Within DFT (r2SCAN), Mn substituting for Si in orthorhombic ZnSiN2 in Pna21 (1 in 8) is found to have a substitution energy of 3.72 eV.

Substitutional Al on the Ge site in BaZrGeO$_5$ in C2/c (1 in 4) was studied in r2SCAN+rVV10, where its substitution energy equals -1.06 eV.

Within PET-OMat-S (machine-learned potential), Hf substituting for Zr (site 1 of 2) in ZrPdAs in P63/mmc (1 in 16) is found to have a substitution energy of 0.49 eV.

Within hybrid DFT (HSE06), substitutional Ag on the Au site in PtAuGa$_2$ in P$\bar{3}$m1 (1 in 9) is found to have a substitution energy of 0.57 eV.